DFT results

- LaAgO3 (Pm-3m): WC volume 13.4 Å³ per atom